In2Na2GeSe6 in Cc, monoclinic; DFT (r2SCAN); net magnetic moment μ 0.00 Bohr magnetons per atom
lead zirconium oxide (PbZrO3) in Pbam, orthorhombic; BEEF-vdW; net magnetic moment μ 0.00 Bohr magnetons per atom